Computed values

C54 TiSi2 in Fddd, (001) surface, 4.3 Å film; DFT (PBE); γ$_{surf}$: 1.82 J m⁻²
ordered ZnS$_{0.5}$Se$_{0.5}$ in R3m; DFT (PBE); a-axis lattice constant: 3.947 Å; lattice constant c: 19.36 Å; mass density: 4.611 g/cm³; mean nearest-neighbour distance: 2.387 Å; minimum nearest-neighbour distance: 2.354 Å
ordered Sn$_{0.375}$Si$_{0.125}$Ge$_{0.5}$ in P$\bar{4}$3m; DFT (r2SCAN); density of states N(E) averaged over approximately E$_F$ ± 0.4 eV: 0.039 states/eV per atom
(10$\bar{1}$0) ordered Mg$_{0.5}$Zn$_{0.5}$O surface in R$\bar{3}$m, 5.2 Å film; PBEsol+D3 (remark: doubtful: it includes the strain energy of another functional's geometry); γ$_{surf}$: 2.62 J m⁻²
germanium monophosphide, Se substitutional on P (Se$_{P}$) (site 1 of 3) in a sheet, 1 in 18; DFT (PBE) (remark: doubtful: it includes the strain energy of another functional's geometry); substitution energy: 0.55 eV
(111) cubic strontium difluoride surface in Fm$\bar{3}$m, 16.6 Å film; HSE06@PBE; calculated bandgap: 8.50 eV
(010) ordered In$_{0.75}$Ga$_{0.25}$Sb surface in Cm, 4.6 Å film; DFT (PBE); γ$_{surf}$: 0.29 J m⁻²
ordered GaTe$_{0.5}$Se$_{0.5}$, nanosheet; DFT (PBE); a-axis lattice constant: 3.987 Å; unit-cell edge length b: 23.27 Å; mean nearest-neighbour distance: 2.526 Å; thickness t measured between outermost atomic centres: 5.326 Å; mean Se–neighbor distance (3 nearest neighbors): 2.526 Å
Pb$_3$S$_2$Se in P$\bar{3}$m1; SevenNet-0 (machine-learned potential); lowest ω$_{opt}$(Γ) (< 0 if imaginary): 32.64 1/cm
(11$\bar{2}$0) yttrium hypocarbide electride surface in R$\bar{3}$m, 9.0 Å film; DFT (PBE); density of states N(E) averaged over approximately E$_F$ ± 0.2 eV: 1.013 states/eV per atom
(11$\bar{2}$0) lonsdaleite elemental silicon surface, 7.6 Å film, hydrogen-capped; hybrid DFT (HSE06); E$_{vac}$ − E$_{CBM}$: 2.99 eV
iron platinum, thin (110)-oriented layer, about 11 Å thick ({100} on the underlying cubic axes); DFT (PBE); total magnetic moment per atom: 1.70 Bohr magnetons per atom
ordered Mo$_{0.5}$W$_{0.5}$S$_2$ in P$\bar{6}$m2, neutral W antisite on the Mo site (W$_{Mo}$), 24-atom cell, from the pure elements; r²SCAN+rVV10 (remark: doubtful: it includes the strain energy of another functional's geometry); formation energy: 0.25 eV
WSSe in P$\bar{3}$m1; PET-OMat-S+D3(BJ) (machine-learned potential); volume per atom: 18.8 Å³ per atom
Mo6PtAl in Pm-3; DFT (PBE); density of states N(E) averaged over approximately E$_F$ ± 0.4 eV: 0.687 states/eV per atom
Mo$_2$WO$_9$ in P$\bar{3}$m1; DFT (PBEsol); volume per atom: 13.7 Å³ per atom